First-principles data

[Y(C6H5O2)(H2O)6]²⁺ complex in water, dodecahedral, singlet, ligand bound by 1 phenolic O and 1 phenolic OH, protonated at coordinated phenolic O; ligand, in any protonation state: catecholate by B3LYP-D4/C-PCM with no outer waters -> d(O–H) of the most positively charged hydrogen 0.970 Å, ZPE correction 636.7 kJ mol⁻¹, number of atoms coordinated to Y 8
hydroxylated α-Al2O3(0001) with 15.3 bridging OH/nm², reaction O-AlMe(OiPr)* + O3 → O-Al(OiPr)(OOOMe)* (oxidant's insertion; following O-H* + AlMe2(OiPr) → O-AlMe(OiPr)* + CH4; the grafted Al is bonded to one O and one OH of the surface), periodic surface cell, 1.37 nm² by ωB97M-V//r2SCAN+rVV10 (remark: not checked against measurements; a barrierless path may exist; a higher saddle may lie on the way; a lower path may exist; one determinant describes ozone poorly; the saddle covers only a later part of the step; the saddle covers only part of the step; the saddle may be that of another motion) -> Ea,rev 2.67 eV
a regular Si-N bond near the interface of Si3N4 on Si(001), 1.8 Å into the amorphous Si3N4 from interface 1, total charge 0, reaction: among the atoms of Si-N + H2O, a step that breaks Si-N and O-H and forms Si-O and N-H by r2SCAN+rVV10 + transition-state theory with a kT/h prefactor (remark: one path at one site in one model; a more direct path may be much lower; not checked against measurements) -> log10 of the forward rate constant (s⁻¹) from the ZPE-corrected barrier at 125 °C -3.0, log10 of the forward rate constant (s⁻¹) from the ZPE-corrected barrier at 400 °C 3.7, log10 of the ZPE-corrected reverse rate constant in s⁻¹ at 125 °C -5.2, log10 of the ZPE-corrected reverse rate constant in s⁻¹ at 400 °C 2.4
a Si vacancy near the interface of SiO2 on Si0.75Ge0.25(001) strained to Si, 2.2 Å into the Si0.75Ge0.25 from interface 1, at a site bonded to 1 Ge + 3 Si by TASK (remark: one site in one model; shallow levels aren't counted; includes a wider rearrangement of the stack; the carrier is trapped on other atoms nearby; its rebonding leaves an atom further out short of a bond) -> lowest-energy charge state with the Fermi level at the Si0.75Ge0.25 valence band edge 0.00 e, stable charge state at the CBM of Si0.75Ge0.25 -1 e
diffusion of O along the Σ9 (221)[1-10] symmetric tilt grain boundary of fcc Ag by RPBE (remark: the same calculation in r2SCAN missed its lab check) -> energy of substitutional O relative to the lowest-energy O configuration there 0.27 eV, energy of the O interstitial relative to the lowest-energy O configuration there 0.00 eV
amorphous Ga-Zn-O with Ga:Zn = 1:1, Zn atom (bonded to 4 O at 1.90 to 2.09 Å), pristine, quenched model 6 by r²SCAN (remark: such values missed their lab check; a learned potential made the glass) -> C_Q(⁶⁷Zn) 19.2 MHz, asymmetry parameter η of the electric field gradient tensor 0.73
zinc-blende InP in F-43m, C on P's site next to P on In's site, charge 0, spin 1/2, about Cs symmetry, nucleus: P with 1 C at 1.79 Å and 2 P at 2.37 to 2.38 Å, part of the defect, 2.6 Å from the atom with the most spin by PBEsol on HSE06 geometries (remark: the isotropic part lacks core polarization; in a test radical the isotropic part was over 25% off the all-electron value) -> isotropic ³¹P hyperfine coupling constant 1916 MHz, dipolar ³¹P hyperfine coupling T (A∥ = A_iso + 2T) 28.7 MHz
bare Si(100), with buckled dimers (p(2×2)), O atom (bonded to Mo, and to Si of the surface; O-Mo 1.89 Å, O-surface Si 1.68 Å) of intact adsorbed MoO2Cl2, coverage 0.85 per nm² by PBEsol ΔSCF on r2SCAN+rVV10 geometries (remark: not checked against measurements; at best metastable, as a reacted form is lower; less sure, as electrons probably drifted into a level that the hole pulls down) -> O 1s BE shift (reference: O attached to Mo in MoO2Cl2 vapor) -2.27 eV
clean TiN(100) surface, ordered monolayer of the carboxylic acid C13H23F3O2 (R-COOH → RCOO* + ½ H2, R = 12,12,12-trifluorododecyl), 1-molecule cell, 3.74 molecules/nm² by r2SCAN+rVV10 on rev-vdW-DF2 geometries (remark: this kind of calculation missed its lab check; such changes were mostly too negative) -> WF shift vs. uncoated substrate 1.08 eV
Sc substituting for Al at the coincidence interface of Al3Sc(111) with N-terminated wurtzite AlN(000-1), most favourable site, a single antisite atom per 1.16 nm², 4:13 in-plane cell ratio, misoriented by 13.9°, AlN strained 3.2%/3.2% by r²SCAN (remark: an idealized interface, with no sites tried inside the AlN) -> shortest Sc-N bond length at the antisite atom 2.11 Å, shortest Sc-Al bond length at the antisite atom 2.76 Å, Bader charge of the Sc antisite 1.35 e, Hirshfeld atomic magnetic moment of the Sc antisite atom 0.00 μB, V_Voronoi of the Sc antisite atom 19.9 Å3
α-cristobalite SiO2(101) with 4.9 Q³ silanols/nm², surface O atom (bonded to H and Si, and to Sr of the adsorbate; 0.1 Å above the adsorbate-free surface's top heavy atom; one of 2 alike) beside intact adsorbed SrCp2, θ = 0.61 nm⁻² by r2SCAN on r2SCAN+rVV10 geometries -> ground-state QTAIM charge of O -1.50 e, QTAIM charge of O in the presence of the core hole, including the hole's charge -1.01 e
the reaction TiCpCl3* → Ti(cyclo[CCHCHCHCH])Cl3* + H* on Al-terminated γ-TiAl(110) precovered with 7.3 Cl per nm², 1.37 nm² cell by optB88-vdW//rev-vdW-DF2 (remark: the same calculation in rev-vdW-DF2 missed its lab check on clean surfaces' barriers; the surface itself rearranges; counts from the reactant's rearranged layer; the top may be too high, as its layer is in a higher form than the reactant's; the search may have missed a lower arrangement of the layer; may include a further rebuilding of the surface; the layer is metastable; any barrier to entering the layer is left out) -> transition-state energy relative to the gas-phase reactant 0.13 eV
wurtzite-type Al0.67Sc0.33N(0001) capacitor with Rh-terminated RhAl(001) electrodes at zero bias, 8 cation planes thick, ordered alloy with zigzag chains of the rarer cation, CsCl-type RhAl strained to fit the film, abrupt single-domain model, polarized from bottom to top, with one N moved from the film's outermost layer into the electrode at the bottom interface, one per 83 Å², neutral cell, planes counted from the interface that the polarization points away from by r2SCAN+rVV10 (remark: not checked against measurements; the electrode is strained by up to 5.3%) -> shift of the local bands in cation layer 1 caused by the defect, measured from the Fermi energy -0.29 eV, shift of the local bands in cation layer 2 caused by the defect, measured from the Fermi energy -0.10 eV, shift of the local bands in cation layer 3 caused by the defect, measured from the Fermi energy -0.06 eV, shift of the local bands in cation layer 4 caused by the defect, measured from the Fermi energy -0.06 eV, shift of the local bands in cation layer 5 caused by the defect, measured from the Fermi energy -0.07 eV, shift of the local bands in cation layer 6 caused by the defect, measured from the Fermi energy -0.06 eV
antiparallel bilayer of Sb2Te3 sliding from AbCaB CbAcB to AbCaB AcBaC stacking, anion positions in capital letters, lowest atomic plane first by optB86b-vdW (remark: not checked against measurements; sensitive to the choice of valence shells) -> energy per unit length of a shear soliton (FK model) 0.931 eV/nm, Frenkel-Kontorova tensile soliton energy 1.532 eV/nm, tensile domain-wall width w from the Frenkel-Kontorova (FK) model 5.04 nm
hexagonal tantalum(III) nitride (TaN) in P-6m2, hexagonal, In_i by PBEsol on r2SCAN geometries (remark: not checked against measurements; it pushes an atom of N off its site) -> heat of solution of In from bulk indium 15.14 eV
the aqueous cleavage of the Si-N bond of SiF3-NHBH2 (a cluster model of SiBN) by HF with H3O⁺, 3 further explicit waters, etchant at 1 mol/L, its parts already together, associative path by LC-ωPBE-D3(BJ)/SMD//B3LYP-D4 (remark: this method missed its lab check; ωB97M-V's Si-N barriers are far below those from measured etch rates) -> free energy of activation ΔG_act (25 °C, max. rise from reactants or any prior minimum) 59.7 kJ mol⁻¹, log10 of the Eyring rate constant per bond (s⁻¹) at 25 °C and 1 M preassociated etchant 2.3
Au_4 cluster supported on bare rutile TiO2(110), lowest-energy isomer identified, without surface reaction by rev-vdW-DF2 (remark: the same calculation in r2SCAN+rVV10 missed its lab check; depends on the slab's thickness) -> island binding energy per atom with respect to well-separated adatoms (> 0 if bound) 1.44 eV, adatom detachment energy (one atom, final state an isolated adatom) 1.92 eV, E/atom above the bulk metal 1.17 eV, cluster binding energy per atom with respect to atoms in vacuum (> 0 if bound) 2.20 eV, splitting energy into 2-atom + 2-atom adsorbed clusters 0.75 eV
wurtzite GaN in P63mc, As on N's site next to Li on Ga's site, charge 0, atom: As with 3 Ga at 2.34 to 2.35 Å, 1 Li at 2.39 Å and 3 N at 2.82 to 2.89 Å, part of the defect by r2SCAN ΔSCF (remark: such values missed their lab check; HSE06 may give another structure) -> initial-state contribution to the As 3d core-level shift relative to substitutional As on the Ga site in charge state +2 -3.72 eV
an extra W atom in amorphous SiO2 of ordinary density, built by bond switching, charge +1, Fermi level at mid-gap, mean over cells' lowest sites by r²SCAN (remark: not checked against measurements; the glass is a bond-switching model) -> incorporation energy with respect to bulk W 5.82 eV, solution energy relative to a free W atom -2.10 eV
reaction MoCl4(gas) + 4 SiH3N(CH3)2(gas) ⟶ MoSi2(solid) + 4 CH3NCH2(gas) + 2 SiCl2(gas) + 8 H2(gas) by ωB97M(2) with measured sublimation enthalpies and rev-vdW-DF2's formation energy of the solid (remark: the same calculation in ωB97M-V missed its lab check) -> reaction enthalpy ΔH at T = 298 K 3.45 eV
cubic yttrium sesquioxide in Ia-3, cubic, N_O–N_O pair, charge +3, spin 1/2, about C1 symmetry, nucleus: N with 1 N at 1.18 Å and 3 Y at 2.42 to 2.95 Å, part of the defect and with the most spin by PBEsol on HSE06 geometries -> ¹⁴N isotropic hyperfine coupling constant 3.70 MHz, ¹⁴N dipolar HFCC A_dip (A∥ = A_iso + 2A_dip) 21.3 MHz, ¹⁴N quadrupole coupling constant e²qQ/h 4.76 MHz, ∫(ρ↑ − ρ↓) dV over the atom's Voronoi cell 0.410 electrons
gaseous GeMeF2, name: difluoro(methyl)germanium by binary-encounter-Bethe (BEB) theory on G0W0 levels//ωB97X-D3(BJ) (remark: not checked against measurements) -> total electron-impact ionization cross section at 10 eV 0.0232 Å², total electron-impact ionization cross section at 12 eV 0.166 Å², total electron-impact ionization cross section at 15 eV 0.493 Å², total electron-impact ionization cross section at 20 eV 2.09 Å², total electron-impact ionization cross section at 30 eV 4.75 Å², total electron-impact ionization cross section at 50 eV 7.26 Å²
the reactant complex of the gas-phase abstraction Ga(C2H5)3 + NH2 → Ga(CH3CH)(C2H5)2 + NH3, doublet by ωB97X-D3(BJ) -> C-H bond length (bond that breaks during the reaction) 1.09 Å, Mayer bond order for the carbon–hydrogen bond that undergoes cleavage in the reaction 0.95, d(N–H) for the bond formed by the reaction 3.22 Å, MBO of the N–H bond that forms in the reaction 0.00
amorphous phase of WO3, reaction W-O + NH3 → W-NH2 + H-O of one molecule with one W-O bond, one site picked for a low-lying product, d(W–O) = 1.83 Å, ∠W–O–W = 112°, attacked W bound to 6 O, leaving O to 2 W by rev-vdW-DF2 on r2SCAN+rVV10 geometries (remark: barely checked against measurements; a learned potential made the glass; other bonds change too; its cells are open ones, with large voids; probably about 0.2 eV too low, to judge by coupled cluster on molecules; the search is unsure in glasses with a metal; the attacked bond doesn't fully break) -> relative TS energy ΔETS (w.r.t. the gas-phase reactant and guest-free glass) 0.00 eV, transition-state energy above the molecule's lowest state beside the bond 1.41 eV
cubic diamond (carbon), Al_C–Al_C pair, most stable geometry for each charge state by r²SCAN (remark: the pair may not be bound) -> lowest principal value of the defect elastic dipole, q = -1, Fermi energy at the valence-band maximum (expansion positive) 36.5 eV, median eigenvalue of Pij for q = -1 and EF = Ev (positive = lattice expansion) 56.5 eV, largest elastic dipole eigenvalue at charge -1, Fermi energy at the valence-band maximum (positive if the lattice expands) 60.0 eV
loss of a C atom from CCHCCCHCHCC* to the Rh(100) surface, leaving CHCCCHCHCC* + C* by rev-vdW-DF2 (remark: this method missed its lab check; close to its periodic image, so may depend on the cell's size) -> activation barrier relative to the adsorbed reactant 0.99 eV
Ni3Si in Pm-3m, randomly placed Ni atoms on Si sites, 5.8 per 100 lattice sites, or 23% of the Si sites, begun with parallel moments by GGA-PBEsol -> RMS atomic displacement from lattice sites 0.02 Å, ε_max, largest principal strain against the volume-matched perfect crystal, in any cell, ±2 pp 0.1 %
gas-phase ligand exchange Rh(hfac)(CO)2 + AlCl3 → RhCl(CO)2 + Al(hfac)Cl2, hfac: hexafluoroacetylacetonate by PBE0-D3(BJ)//ωB97X-D3(BJ) (remark: not checked against measurements) -> molar reaction enthalpy ΔrH at T = 298 K -28.0 kJ mol⁻¹
cubic magnesium monoxide (MgO) in Fm-3m, cubic, Vac_O–B_Mg pair, charge +2, spin 1/2, about Cs symmetry, nucleus: O with 6 Mg at 2.06 to 2.17 Å, 3.67 Å from the atom with the most spin, mean of 2 alike by HSE -> ¹⁷O hyperfine coupling (Axx + Ayy + Azz)/3 -16.7 MHz, anisotropic ¹⁷O hyperfine coupling constant b (A∥ = a + 2b) -2.82 MHz, ¹⁷O nuclear quadrupole coupling e²Qq/h -0.64 MHz, ηQ 0.34, ∫(ρ↑ − ρ↓) dV over the atom's Voronoi cell 0.019 electrons, local s-channel spin population (PAW-sphere projection) 0.002 electrons
bare wurtzite ZnO(10-10), reaction NH3 → NH2* + H* (dissociative adsorption), slab area 1.34 nm² per cell by r2SCAN+rVV10 -> product bond length r(H–O) for the newly formed bond 1.00 Å, product bond length r(N–Zn) for the newly formed bond 1.89 Å
bare Mo(110), one impact of a neutral 50 eV Ar atom, incident along the normal, aimed at a point 0.1 Å from the middle of the widest gap between the top atoms, on a line that passes 1.56 Å from Mo at the top and 1.72 Å from Mo at the top, slab at 0 K, depths below the host's highest atom, negative above it by r2SCAN molecular dynamics (remark: one trajectory, not a mean) -> projectile KE after 27.9 fs 24.07 eV, projectile KE after 34.1 fs 17.50 eV, projectile KE after 38.5 fs 3.46 eV, projectile KE after 66.8 fs 1.48 eV, projectile KE after 123.9 fs 2.84 eV, projectile KE after 158.3 fs 3.04 eV
gas-phase dissociative electron attachment e⁻ + PCl2(OtBu) → PCl2 + OtBu⁻ by CCSD(T)//ωB97X-D3(BJ) (remark: not checked against measurements) -> thermodynamic energy threshold E_thr at 0 K 1.87 eV